First-principles data

According to HSE06+D3, tetragonal mercurous iodide (I4/mmm) (biaxial ε∥ = -1%, (001) plane) has a theoretical lowest direct bandgap of 2.715 eV, a strain energy per atom of 0.516 meV per atom and an average in-plane normal stress (+ tensile, − compressive) of -0.198 GPa.

According to hybrid DFT (HSE06), In2Si2O7 (Fd-3m) has a theoretical lowest direct bandgap of 4.297 eV.